Relaxed structures from a DFT study of interstitial Ta at the perfect screw dislocation in Si (Fd-3m)

They can include metastable forms and reference structures, such as a clean host or a free molecule. Learned potentials proposed many of the starting structures, and made any amorphous part.

The defect in the dipole's cell (Si576Ta, net moment 1 μB), relaxed in r2SCAN:
577
Lattice="20.3435 -18.8596 1.9249 19.8426 18.8596 -1.9245 0 0 15.3992" pbc="T T T"
Si 28.887 9.816 -0.921
Si 13.272 9.003 -0.764
Si 13.274 6.638 -0.666
Si 26.627 6.766 -0.67
Si 26.643 9.103 -0.692
Si 15.492 9.804 -0.602
Si 15.483 12.172 -0.604
Si 24.415 13.006 -0.57
Si 17.764 5.869 -0.472
Si 24.421 5.938 -0.49
Si 19.974 9.036 -0.502
Si 22.195 9.842 -0.528
Si 22.192 12.2 -0.491
Si 17.713 12.944 -0.484
Si 19.981 6.68 -0.444
Si 17.692 15.299 -0.37
Si 22.216 2.767 -0.261
Si 17.791 3.517 -0.317
Si 24.421 3.585 -0.336
Si 19.909 16.105 -0.32
Si 19.841 18.457 -0.08
Si 13.573 -0.455 0.05
Si 15.738 0.361 -0.027
Si 22.23 0.415 0
Si 39.044 0.39 -0.034
Si 26.665 -0.364 0.082
Si 5.604 0.439 0.078
Si 24.641 -3.506 0.389
Si 13.504 -2.814 0.364
Si 28.763 0.591 0.429
Si 5.491 2.783 0.355
Si 34.536 3.5 0.422
Si 26.863 -2.696 0.525
Si 11.32 -3.703 0.65
Si 32.321 2.689 0.617
Si 7.721 3.509 0.602
Si 11.306 -6.022 0.731
Si 7.712 5.884 0.691
Si 29.149 -6.657 0.799
Si 29.991 6.726 0.944
Si 9.926 9.018 0.937
Si 9.926 6.655 1.029
Si 30.011 9.069 0.978
Si 9.055 -6.685 1.06
Si 31.371 -5.884 1.092
Si 31.378 -3.515 1.122
Si 12.164 9.76 1.135
Si 27.745 6.034 1.234
Si 12.202 2.68 1.341
Si 27.724 3.717 1.342
Si 14.405 5.852 1.311
Si 16.622 9.004 1.339
Si 25.538 9.866 1.276
Si 25.542 12.225 1.318
Si 14.384 12.917 1.33
Si 33.603 -2.763 1.435
Si 6.769 -2.669 1.381
Si 16.628 6.648 1.415
Si 23.314 6.714 1.443
Si 23.313 9.07 1.391
Si 18.843 9.807 1.413
Si 18.837 12.163 1.437
Si 21.056 12.966 1.45
Si 4.55 -3.49 1.494
Si 14.421 3.492 1.478
Si 21.096 5.905 1.499
Si 10.291 -0.551 1.605
Si 25.55 2.801 1.59
Si 21.116 3.55 1.648
Si 21.032 15.32 1.578
Si 18.907 2.734 1.652
Si 33.612 -0.418 1.78
Si 2.193 0.414 1.89
Si 12.408 0.356 1.883
Si 18.968 0.385 1.934
Si 25.5 0.441 1.914
Si 35.801 0.372 1.899
Si 16.768 -0.432 1.969
Si 23.333 -0.38 1.953
Si 6.684 -0.343 2.024
Si 19.162 -16.122 2.182
Si 21.373 -15.307 2.202
Si 21.277 -3.541 2.21
Si 16.828 -2.785 2.19
Si 21.351 -12.952 2.335
Si 19.089 -6.7 2.34
Si 21.307 -5.895 2.345
Si 14.618 -3.589 2.296
Si 23.488 -2.726 2.254
Si 35.676 2.71 2.282
Si 4.364 3.57 2.281
Si 16.892 -12.21 2.388
Si 23.569 -12.15 2.405
Si 16.88 -9.855 2.436
Si 23.567 -9.792 2.434
Si 19.101 -9.055 2.385
Si 14.631 -5.943 2.43
Si 14.67 -13.006 2.498
Si 25.791 -6.629 2.496
Si 28.042 -3.491 2.545
Si 10.157 -2.774 2.518
Si 25.786 -8.984 2.562
Si 12.417 -6.737 2.646
Si 8.813 2.866 2.649
Si 12.412 -9.083 2.651
Si 28.027 -5.86 2.665
Si 31.158 3.501 2.661
Si 31.153 5.862 2.763
Si 8.715 0.56 2.929
Si 28.775 0.598 2.883
Si 32.517 -6.752 3.016
Si 11.056 5.848 3.024
Si 28.888 9.84 2.956
Si 7.936 -5.87 3.055
Si 30.279 -2.783 3.064
Si 13.282 8.98 3.109
Si 7.95 -3.5 3.161
Si 28.906 2.897 3.17
Si 11.059 3.482 3.175
Si 13.284 6.625 3.2
Si 26.654 6.729 3.219
Si 26.656 9.084 3.182
Si 19.963 9.036 3.347
Si 15.51 9.757 3.252
Si 22.186 9.84 3.324
Si 15.516 12.104 3.251
Si 24.405 13.002 3.277
Si 34.725 -3.585 3.353
Si 17.748 5.874 3.377
Si 24.434 5.934 3.367
Si 19.969 6.68 3.406
Si 22.183 12.197 3.358
Si 17.726 12.929 3.373
Si 36.94 -2.789 3.508
Si 3.4 -2.722 3.472
Si 15.556 2.704 3.47
Si 17.771 3.517 3.531
Si 24.452 3.579 3.513
Si 17.715 15.285 3.493
Si 19.923 16.1 3.539
Si 22.243 2.765 3.593
Si 3.245 -0.382 3.804
Si 36.933 -0.439 3.77
Si 26.764 -0.331 3.791
Si 15.598 0.361 3.84
Si 32.564 0.373 3.795
Si 39.124 0.383 3.828
Si 19.872 18.449 3.814
Si 13.376 -0.458 3.937
Si 20.104 -0.403 3.878
Si 5.41 0.431 3.89
Si 22.297 0.416 3.869
Si 30.458 -0.581 3.975
Si 22.498 -16.097 4.098
Si 18.045 -15.339 4.148
Si 17.948 -3.571 4.129
Si 20.158 -2.757 4.105
Si 24.639 -3.492 4.231
Si 13.491 -2.803 4.216
Si 5.471 2.789 4.208
Si 18.017 -12.984 4.289
Si 24.688 -12.936 4.331
Si 20.235 -12.179 4.272
Si 20.224 -9.822 4.311
Si 22.445 -9.019 4.346
Si 15.755 -6.727 4.342
Si 22.437 -6.661 4.292
Si 17.972 -5.926 4.26
Si 26.862 -2.673 4.338
Si 34.535 3.484 4.277
Si 15.759 -9.083 4.379
Si 24.66 -5.854 4.379
Si 13.542 -12.236 4.47
Si 26.91 -12.155 4.495
Si 13.54 -9.885 4.526
Si 26.909 -9.801 4.501
Si 11.259 -3.526 4.468
Si 32.324 2.664 4.467
Si 7.655 3.68 4.489
Si 29.145 -6.693 4.647
Si 11.265 -5.9 4.573
Si 7.666 5.998 4.558
Si 29.138 -9.05 4.733
Si 30.028 6.633 4.765
Si 9.924 9.018 4.791
Si 30.024 9.003 4.812
Si 9.048 -6.659 4.933
Si 31.406 -6.044 4.923
Si 31.432 -3.73 4.929
Si 9.918 6.662 4.876
Si 12.163 9.746 5.008
Si 27.803 5.888 5.094
Si 25.526 9.873 5.121
Si 6.776 -2.7 5.204
Si 12.21 2.649 5.224
Si 27.826 3.516 5.212
Si 14.403 5.837 5.178
Si 16.624 8.998 5.211
Si 23.307 9.066 5.24
Si 25.527 12.227 5.17
Si 14.404 12.846 5.165
Si 4.551 -3.501 5.337
Si 33.611 -2.832 5.29
Si 14.428 3.474 5.343
Si 21.092 5.905 5.344
Si 16.627 6.641 5.28
Si 23.311 6.709 5.29
Si 18.846 9.803 5.271
Si 18.845 12.159 5.298
Si 21.064 12.969 5.306
Si 25.591 2.781 5.437
Si 21.047 15.325 5.435
Si 8.692 0.531 5.451
Si 18.901 2.736 5.491
Si 21.112 3.549 5.486
Si 33.705 -0.474 5.636
Si 6.573 -0.374 5.729
Si 18.974 0.384 5.749
Si 25.705 0.44 5.747
Si 35.862 0.352 5.742
Si 16.781 -0.434 5.766
Si 23.474 -0.374 5.8
Si 2.223 0.411 5.798
Si 12.297 0.324 5.881
Si 19.178 -16.129 6.029
Si 21.386 -15.317 6.049
Si 16.824 -2.786 6.031
Si 14.614 -3.597 6.142
Si 21.284 -3.534 6.059
Si 23.498 -2.722 6.101
Si 35.697 2.687 6.119
Si 4.356 3.568 6.141
Si 21.357 -12.962 6.184
Si 16.888 -12.215 6.241
Si 19.1 -9.054 6.238
Si 19.091 -6.698 6.194
Si 21.31 -5.891 6.196
Si 23.574 -12.16 6.255
Si 16.879 -9.859 6.288
Si 23.563 -9.805 6.283
Si 25.781 -6.666 6.336
Si 14.631 -5.952 6.271
Si 14.668 -13.02 6.352
Si 25.789 -9.026 6.405
Si 12.408 -6.736 6.449
Si 28.002 -3.522 6.356
Si 30.445 -0.649 6.406
Si 8.821 2.755 6.357
Si 12.408 -9.094 6.472
Si 28.005 -5.886 6.503
Si 10.164 -2.884 6.513
Si 31.154 3.424 6.559
Si 31.154 5.808 6.63
Si 30.273 -2.94 6.758
Si 10.264 -0.578 6.786
Si 28.893 9.796 6.788
Si 32.517 -6.774 6.9
Si 7.916 -5.863 6.92
Si 11.039 5.85 6.871
Si 7.916 -3.497 7.045
Si 11.027 3.481 6.999
Si 26.656 6.716 7.016
Si 13.277 8.978 6.978
Si 26.654 9.067 7.001
Si 28.949 2.696 7.135
Si 13.274 6.62 7.058
Si 15.503 9.769 7.121
Si 15.506 12.124 7.134
Si 24.41 13.011 7.135
Si 34.764 -3.683 7.164
Si 17.759 5.876 7.234
Si 24.438 5.919 7.205
Si 19.97 9.037 7.202
Si 22.191 9.843 7.176
Si 22.188 12.201 7.214
Si 17.725 12.927 7.229
Si 3.42 -2.72 7.322
Si 15.577 2.705 7.331
Si 24.446 3.561 7.344
Si 19.977 6.681 7.258
Si 36.944 -2.806 7.361
Si 22.235 2.759 7.426
Si 17.787 3.521 7.385
Si 17.712 15.281 7.352
Si 19.921 16.101 7.391
Si 36.924 -0.453 7.637
Si 32.416 0.204 7.56
Si 19.862 18.452 7.645
Si 3.385 -0.377 7.678
Si 20.092 -0.407 7.706
Si 15.732 0.363 7.675
Si 22.305 0.407 7.677
Si 39.098 0.376 7.684
Si 13.569 -0.455 7.751
Si 26.753 -0.386 7.774
Si 5.606 0.44 7.781
Si 28.953 0.389 7.803
Si 22.488 -16.097 7.966
Si 18.056 -15.346 7.994
Si 17.943 -3.569 7.977
Si 20.156 -2.759 7.953
Si 18.018 -12.993 8.136
Si 20.234 -12.186 8.118
Si 22.431 -6.673 8.141
Si 17.964 -5.927 8.11
Si 24.624 -3.52 8.07
Si 13.503 -2.815 8.066
Si 5.489 2.785 8.058
Si 34.552 3.442 8.115
Si 24.687 -12.937 8.193
Si 20.221 -9.831 8.159
Si 15.752 -9.091 8.23
Si 22.441 -9.028 8.194
Si 15.745 -6.733 8.193
Si 24.652 -5.875 8.221
Si 26.839 -2.724 8.187
Si 13.53 -12.245 8.321
Si 32.372 2.532 8.319
Si 7.719 3.51 8.304
Si 26.901 -12.138 8.395
Si 13.524 -9.878 8.374
Si 26.899 -9.791 8.38
Si 11.305 -6.026 8.434
Si 11.318 -3.706 8.352
Si 7.71 5.886 8.395
Si 29.124 -6.692 8.496
Si 29.132 -9.049 8.588
Si 30.025 6.618 8.62
Si 9.92 9.024 8.644
Si 9.923 6.659 8.735
Si 30.024 8.994 8.666
Si 9.056 -6.698 8.767
Si 31.365 -5.991 8.769
Si 31.368 -3.657 8.752
Si 27.77 5.952 8.918
Si 12.151 9.782 8.859
Si 12.202 2.679 9.045
Si 27.745 3.619 8.99
Si 14.405 5.849 9.029
Si 25.541 9.852 8.962
Si 25.544 12.215 9.011
Si 14.382 12.902 9.048
Si 33.623 -3.01 9.069
Si 6.766 -2.664 9.084
Si 16.629 6.647 9.131
Si 23.32 6.703 9.132
Si 16.623 9.003 9.068
Si 23.316 9.061 9.085
Si 18.845 9.804 9.123
Si 4.548 -3.486 9.2
Si 14.422 3.49 9.187
Si 21.101 5.899 9.192
Si 18.839 12.158 9.153
Si 21.057 12.966 9.158
Si 10.288 -0.551 9.306
Si 18.912 2.731 9.344
Si 25.557 2.772 9.277
Si 21.123 3.543 9.334
Si 21.035 15.32 9.29
Si 33.632 -0.748 9.4
Si 23.394 -0.388 9.649
Si 35.752 0.296 9.567
Si 2.207 0.416 9.603
Si 12.405 0.355 9.584
Si 18.985 0.38 9.616
Si 25.585 0.421 9.621
Si 16.778 -0.436 9.659
Si 6.684 -0.339 9.728
Si 19.151 -16.136 9.897
Si 21.363 -15.313 9.91
Si 21.282 -3.545 9.909
Si 16.83 -2.79 9.889
Si 30.115 -0.282 9.88
Si 21.345 -12.959 10.039
Si 19.086 -6.708 10.04
Si 21.305 -5.901 10.045
Si 14.617 -3.597 9.995
Si 23.498 -2.737 9.951
Si 35.619 2.643 10.006
Si 4.366 3.578 9.984
Si 16.883 -12.237 10.089
Si 23.564 -12.154 10.107
Si 16.873 -9.876 10.137
Si 23.561 -9.797 10.135
Si 19.094 -9.066 10.086
Si 14.628 -5.953 10.129
Si 14.662 -13.05 10.19
Si 25.777 -6.634 10.192
Si 27.995 -3.49 10.189
Si 10.155 -2.774 10.218
Si 12.409 -9.105 10.345
Si 25.78 -8.988 10.261
Si 12.413 -6.754 10.344
Si 28.006 -5.855 10.356
Si 8.815 2.869 10.35
Si 31.064 3.383 10.448
Si 30.191 -2.629 10.458
Si 31.168 5.778 10.478
Si 8.716 0.564 10.632
Si 28.89 9.821 10.629
Si 32.495 -6.721 10.746
Si 11.058 5.854 10.727
Si 7.935 -5.87 10.751
Ta 32.278 0.877 10.764
Si 13.273 9.007 10.824
Si 7.948 -3.5 10.86
Si 28.786 2.896 10.932
Si 11.061 3.487 10.876
Si 13.28 6.643 10.91
Si 26.658 6.709 10.89
Si 26.659 9.067 10.861
Si 19.97 9.031 11.048
Si 15.501 9.784 10.974
Si 22.191 9.836 11.02
Si 15.495 12.141 10.988
Si 24.409 12.999 10.97
Si 34.715 -3.606 11.077
Si 17.754 5.868 11.08
Si 24.436 5.923 11.057
Si 19.974 6.674 11.103
Si 22.188 12.194 11.058
Si 17.717 12.939 11.08
Si 36.928 -2.794 11.209
Si 3.4 -2.718 11.179
Si 15.562 2.697 11.17
Si 17.777 3.511 11.229
Si 24.447 3.568 11.199
Si 17.697 15.294 11.201
Si 19.91 16.104 11.244
Si 22.238 2.759 11.283
Si 28.655 0.636 11.414
Si 3.251 -0.378 11.516
Si 36.889 -0.441 11.474
Si 15.604 0.354 11.531
Si 22.3 0.408 11.548
Si 39.092 0.378 11.527
Si 19.848 18.454 11.515
Si 13.38 -0.462 11.632
Si 20.106 -0.41 11.563
Si 5.415 0.438 11.596
Si 26.603 -0.379 11.651
Si 22.5 -16.094 11.804
Si 17.949 -3.578 11.828
Si 20.161 -2.763 11.804
Si 18.004 -15.377 11.868
Si 24.634 -3.51 11.937
Si 13.49 -2.807 11.912
Si 5.478 2.798 11.908
Si 17.996 -13.013 11.995
Si 24.694 -12.926 12.032
Si 20.218 -12.196 11.974
Si 20.213 -9.837 12.012
Si 22.436 -9.03 12.047
Si 15.75 -6.739 12.04
Si 22.429 -6.672 11.995
Si 17.968 -5.934 11.959
Si 26.859 -2.708 12.05
Si 34.464 3.475 12.021
Si 15.75 -9.099 12.077
Si 24.65 -5.867 12.082
Si 13.539 -12.269 12.163
Si 26.916 -12.136 12.196
Si 13.53 -9.908 12.223
Si 26.918 -9.777 12.202
Si 11.259 -3.531 12.164
Si 7.662 3.692 12.188
Si 29.145 -6.634 12.338
Si 11.265 -5.906 12.266
Si 7.675 6.014 12.257
Si 29.146 -9.004 12.432
Si 32.186 2.784 12.447
Si 31.351 -3.417 12.514
Si 30.005 6.644 12.453
Si 30.015 9.01 12.494
Si 9.929 9.052 12.483
Si 9.05 -6.674 12.617
Si 31.357 -5.813 12.571
Si 30.63 0.469 12.575
Si 9.925 6.688 12.573
Si 12.144 9.851 12.686
Si 27.765 5.943 12.812
Si 25.53 9.87 12.806
Si 6.776 -2.697 12.902
Si 33.558 -2.618 12.894
Si 12.214 2.648 12.921
Si 27.733 3.597 12.945
Si 14.408 5.834 12.871
Si 16.625 9.001 12.911
Si 23.311 9.064 12.934
Si 25.531 12.224 12.859
Si 14.354 12.997 12.859
Si 4.555 -3.503 13.035
Si 33.464 -0.199 12.989
Si 14.433 3.471 13.039
Si 21.095 5.902 13.04
Si 16.63 6.641 12.979
Si 23.312 6.707 12.981
Si 18.848 9.804 12.969
Si 18.843 12.162 12.996
Si 21.065 12.969 13.003
Si 21.044 15.326 13.132
Si 8.696 0.534 13.151
Si 18.904 2.73 13.189
Si 25.533 2.79 13.156
Si 21.114 3.547 13.182
Si 6.578 -0.372 13.43
Si 18.971 0.379 13.436
Si 35.725 0.377 13.393
Si 16.78 -0.439 13.458
Si 23.37 -0.381 13.535
Si 2.208 0.414 13.499
Si 25.55 0.447 13.523
Si 12.303 0.323 13.578
Si 19.171 -16.134 13.738
Si 16.824 -2.79 13.728
Si 21.381 -15.316 13.751
Si 14.614 -3.599 13.838
Si 21.283 -3.541 13.764
Si 23.498 -2.728 13.811
Si 35.682 2.706 13.836
Si 4.363 3.574 13.838
Si 21.357 -12.96 13.884
Si 16.877 -12.221 13.943
Si 19.094 -9.059 13.937
Si 19.086 -6.702 13.894
Si 21.305 -5.896 13.898
Si 23.576 -12.153 13.955
Si 16.872 -9.863 13.988
Si 23.57 -9.796 13.984
Si 25.794 -6.641 14.043
Si 14.629 -5.954 13.968
Si 14.651 -13.02 14.058
Si 25.798 -9.006 14.107
Si 12.406 -6.737 14.144
Si 28.022 -3.469 14.084
Si 8.825 2.76 14.054
Si 12.403 -9.096 14.166
Si 28.023 -5.842 14.213
Si 10.165 -2.885 14.209
Si 31.042 3.625 14.358
Si 31.113 5.956 14.368
Si 30.279 -2.78 14.49
Si 10.269 -0.578 14.483
Si 32.472 -6.627 14.563
Si 7.918 -5.865 14.606
Si 11.042 5.857 14.561
Si 7.919 -3.5 14.737
Si 30.507 -0.461 14.727
Si 11.031 3.487 14.693
Si 34.664 -3.486 14.849
Si 28.854 2.8 14.87
Si 36.903 -2.764 15.048
Si 3.419 -2.722 15.019
Si 15.58 2.702 15.027
Si 36.84 -0.416 15.299
Si 32.593 0.42 15.26
Si 3.38 -0.378 15.372
Si 20.043 -0.408 15.416
Si 22.495 -16.093 15.662
Si 18.045 -15.334 15.691
Si 17.94 -3.568 15.676
Si 20.15 -2.759 15.653
Si 18.018 -12.983 15.836
Si 20.235 -12.179 15.817
Si 22.437 -6.665 15.843
Si 17.963 -5.923 15.809
Si 24.694 -12.93 15.891
Si 20.225 -9.824 15.858
Si 15.753 -9.078 15.929
Si 22.445 -9.021 15.893
Si 15.745 -6.723 15.892
Si 24.659 -5.863 15.928
Si 13.525 -12.214 16.03
Si 26.908 -12.125 16.093
Si 13.526 -9.854 16.073
Si 26.912 -9.774 16.08
Si 29.146 -9.022 16.286
